Computed values

Within LAK on r²SCAN geometries, a Zn atom (bonded to 4 O; 3.24 Å from the defect) at interstitial H (charge -1; as a hydroxyl; nearest metals Ga at 2.3 Å, Zn at 2.6 Å, Ga at 2.6 Å, In at 2.8 Å and In at 2.8 Å) in amorphous oxide with a metal composition of In:Ga:Zn = 2:1:3 (remark: such values missed their lab check; a learned potential made the glass; metals trap two of the electrons, and in HSE06 such forms are almost never as stable as charge +1; includes a lasting rearrangement of the glass; the sign means little, as η is near 1) is found to have a quadrupole coupling C_Q of ⁶⁷Zn of 19.0 MHz. Within HSE06 on r²SCAN geometries, a Zn atom (bonded to 4 O at 1.89 to 2.09 Å) in indium zinc oxide (amorphous, 1 In per 1 Zn) (quenched, defect-free, sample ID 7) (remark: such values missed their lab check; a learned potential made the glass) is found to have a quadrupole coupling C_Q of ⁶⁷Zn of 28.5 MHz.